## In-Ga-Zn oxide (amorphous, 5:1:3 metal atomic ratio), In atom (neighbours O at 2.10, 2.12, 2.13, 2.13 and 2.17 Å; nearest metal Zn at 2.94 Å; 2.32 Å from the defect) at an O vacancy (charge +2; the missing O was bonded to 2 In, 1 Ga and 1 Zn; nearest metals In at 2.3 Å, In at 2.3 Å, Zn at 2.5 Å, Ga at 2.9 Å and In at 3.3 Å)
r2SCAN results
remark: such values missed their lab check, which had only other elements; a learned potential made the glass; the structure isn't a minimum in HSE06; includes a lasting rearrangement of the glass
C_Q(¹¹⁵In): 259 MHz
EFG asymmetry parameter η: 0.33

## In-Ga-Zn oxide (amorphous, 3:1:2 metal atomic ratio), In atom (bonded to 5 O; 2.97 Å from the defect) at interstitial H (charge -1; as H on metal; nearest metals Zn at 1.7 Å, Zn at 1.7 Å, In at 3.0 Å, In at 3.2 Å and Ga at 3.3 Å)
LAK on r²SCAN geometries results
remark: such values missed their lab check, which had only other elements; a learned potential made the glass; the structure isn't a minimum in HSE06; usually not the lowest form at this charge; includes a lasting rearrangement of the glass
C_Q(¹¹⁵In): 113 MHz

## In-Ga-Zn oxide (amorphous, 2:1:1 metal atomic ratio), In atom (bonded to 5 O at 2.04 to 2.17 Å), defect-free, melt-quenched sample 2
r²SCAN with semicore states results
remark: such values missed their lab check, which had only other elements; a learned potential made the glass
C_Q(¹¹⁵In): 249 MHz

## InGaZnO<sub>4</sub> (amorphous, quench rate = 270 K/ps), In atom (bonded to 6 O at 2.07 to 2.35 Å), defect-free, melt-quenched sample 1
r²SCAN with semicore states results
remark: such values missed their lab check, which had only other elements; a learned potential made the glass
C_Q(¹¹⁵In): -327 MHz

## In-Ga-Zn oxide (amorphous, 1:3:2 metal atomic ratio), In atom (bonded to 5 O; 2.71 Å from the defect) at an O vacancy holding one H (charge +1; as H on metal; the missing O was bonded to 1 In and 2 Ga; nearest metals Ga at 1.9 Å, Ga at 1.9 Å, In at 2.7 Å, Zn at 3.4 Å and In at 3.5 Å)
HSE06 on r²SCAN geometries results
remark: such values missed their lab check, which had only other elements; a learned potential made the glass
C_Q(¹¹⁵In): 446 MHz

## amorphous In-Ga-Zn oxide (In:Ga:Zn = 5:1:6), In atom (bonded to 4 O; to 5 O without the defect; 2.72 Å from the defect) at an O vacancy holding one H (charge -1; as H on metal; the missing O was bonded to 1 In, 1 Ga and 1 Zn; nearest metals Ga at 1.8 Å, Zn at 2.1 Å, In at 2.7 Å, In at 3.0 Å and Zn at 3.0 Å)
HSE06 on r²SCAN geometries results
remark: such values missed their lab check, which had only other elements; a learned potential made the glass; it may ionize in a larger cell; metals trap two of the electrons, and in HSE06 such forms are almost never as stable as charge +1; includes a lasting rearrangement of the glass
C_Q(¹¹⁵In): -283 MHz

## In-Ga-Zn oxide (amorphous, 2:2:1 metal atomic ratio), In atom (bonded to 6 O at 2.09 to 2.43 Å), defect-free, melt-quenched sample 1
LAK on r²SCAN geometries results
remark: such values missed their lab check, which had only other elements; a learned potential made the glass; the sign means little, as η is near 1
C_Q(¹¹⁵In): -163 MHz

## amorphous In<sub>2</sub>O<sub>3</sub> (a-In<sub>2</sub>O<sub>3</sub>), In atom (bonded to 5 O; 3.77 Å from the defect) at an O vacancy (charge +2; the missing O was bonded to 3 In; nearest metals In at 2.2 Å, In at 2.4 Å, In at 2.6 Å, In at 3.2 Å and In at 3.6 Å)
LAK on r²SCAN geometries results
remark: such values missed their lab check, which had only other elements; a learned potential made the glass
C_Q(¹¹⁵In): -198 MHz

## amorphous In-Ga-O with In:Ga = 3:1, In atom (bonded to 6 O at 2.11 to 2.24 Å), defect-free, melt-quenched sample 4
r²SCAN with semicore states results
remark: such values missed their lab check, which had only other elements; a learned potential made the glass
C_Q(¹¹⁵In): 186 MHz

## In-Ga-Zn oxide (amorphous, 10:1:1 metal atomic ratio), In atom (bonded to 5 O at 2.05 to 2.23 Å), defect-free, melt-quenched sample 4
HSE06 on r²SCAN geometries results
remark: such values missed their lab check, which had only other elements; a learned potential made the glass
C_Q(¹¹⁵In): 120 MHz

## amorphous In-Zn oxide (In:Zn = 1:1), In atom (bonded to 6 O; 3.35 Å from the defect) at an O vacancy holding two H (charge 0; as two H on metals; the missing O was bonded to 2 In and 1 Zn; nearest metals Zn at 1.9 Å, In at 2.0 Å, In at 2.1 Å, In at 3.1 Å and In at 3.4 Å)
LAK on r²SCAN geometries results
remark: such values missed their lab check, which had only other elements; a learned potential made the glass; includes a lasting rearrangement of the glass
C_Q(¹¹⁵In): -161 MHz

## amorphous In-Zn-O with In:Zn = 2:1, In atom (bonded to 6 O; 3.28 Å from the defect) at an O vacancy (charge 0; the missing O was bonded to 3 In; nearest metals In at 1.7 Å, In at 1.8 Å, In at 2.8 Å, In at 3.3 Å and In at 3.7 Å)
r2SCAN results
remark: such values missed their lab check, which had only other elements; a learned potential made the glass
C_Q(¹¹⁵In): -202 MHz
EFG asymmetry parameter η: 0.13

## In-Ga-Zn oxide (amorphous, 4:2:3 metal atomic ratio), In atom (bonded to 5 O; 3.68 Å from the defect) at interstitial H (charge -1; as a hydroxyl; nearest metals Zn at 2.3 Å, Zn at 2.5 Å, Zn at 2.7 Å, In at 2.7 Å and In at 2.8 Å)
HSE06 on r²SCAN geometries results
remark: such values missed their lab check, which had only other elements; a learned potential made the glass; it may ionize in a larger cell; metals trap two of the electrons, and in HSE06 such forms are almost never as stable as charge +1
C_Q(¹¹⁵In): 122 MHz

## amorphous In-Zn-O with In:Zn = 1:3, In atom (bonded to 5 O; 3.78 Å from the defect) at an O vacancy holding one H (charge +1; as H on metal; the missing O was bonded to 2 In and 2 Zn; nearest metals In at 2.1 Å, Zn at 2.2 Å, In at 2.5 Å, Zn at 2.7 Å and Zn at 2.7 Å)
HSE06 on r²SCAN geometries results
remark: such values missed their lab check, which had only other elements; a learned potential made the glass
C_Q(¹¹⁵In): 302 MHz

## In-Ga-Zn oxide (amorphous, 4:1:1 metal atomic ratio), In atom (bonded to 6 O at 2.04 to 2.33 Å), defect-free, melt-quenched sample 2
r²SCAN with semicore states results
remark: such values missed their lab check, which had only other elements; a learned potential made the glass; the sign means little, as η is near 1
C_Q(¹¹⁵In): 156 MHz

## amorphous In-Ga-O with In:Ga = 1:1, In atom (bonded to 6 O; 2.04 Å from the defect) at an O vacancy (charge +2; the missing O was bonded to 1 In and 3 Ga; nearest metals In at 2.0 Å, Ga at 2.3 Å, Ga at 2.5 Å, Ga at 2.6 Å and Ga at 2.9 Å)
HSE06 on r²SCAN geometries results
remark: such values missed their lab check, which had only other elements; a learned potential made the glass
C_Q(¹¹⁵In): -224 MHz